Computed values

Task: estimate the AM05 result for the orthorhombic SnZr2La (001) surface (space group Cmcm) (8.8 Å thick film).
Answer: work function 2.57 eV